Calculated properties

compound	symmetry	theory	remark	highest zone-center phonon [cm⁻¹]
As1 Ga1 Pt2 Zr2	I-42d	PET-OMat-S (machine-learned potential)	without LO-TO splitting	232